Simulation summary

According to one-shot HSE06 on r²SCAN+rVV10 orbitals and geometries, a free-standing (210) film of 8 cation layers cut from antipolar orthorhombic (Pbca) HfO2 (indexed on a 10.0 × 5.2 × 5.0 Å cell, with 3 H2O taken up on each face per 73 Å² cell) (remark: not checked against measurements; sensitive to the arrangement of H; the k-mesh can miss a band edge) has a two-surface average ionization energy (IE) of 7.08 eV, a mean electron affinity of the two faces of 1.31 eV and a calculated E_gap (counting any surface states) of 5.76 eV.

According to one-shot HSE06 on r²SCAN+rVV10 orbitals and geometries, an antipolar o-Hf₀.₅Zr₀.₅O₂ (210) film (Pbca, freestanding, 8 cation layers thick) (10.0 x 5.2 x 5.1 Å reference cell for hkl, interleaved Hf and Zr planes, top and bottom surfaces each with 3 H₂O adsorbed per 73 Å² cell) (remark: not checked against measurements; sensitive to the arrangement of H; the k-mesh can miss a band edge) has an ionization energy (IE) on the side with the higher vacuum energy of 7.02 eV, a surface ionization potential on the side where the vacuum level lies lower of 6.94 eV, an electron affinity Eea of the termination with the higher vacuum energy of 1.70 eV, an electron affinity Eea of the termination with the lower vacuum energy of 1.63 eV and a calculated E_gap (counting any surface states) of 5.32 eV.